Simulation summary

Compound & Symmetry & Method & Remark & Formation energy referenced to the C2 phases of CdHg$_{2}$SeTe$_{2}$ and ZnHg$_{2}$SeTe$_{2}$ [meV per atom] \\
\hline
Hg$_{4}$CdZnSe$_{2}$Te$_{4}$ & C2 & AM05 & doubtful: it includes the strain energy of another functional's geometry & 2.145 \\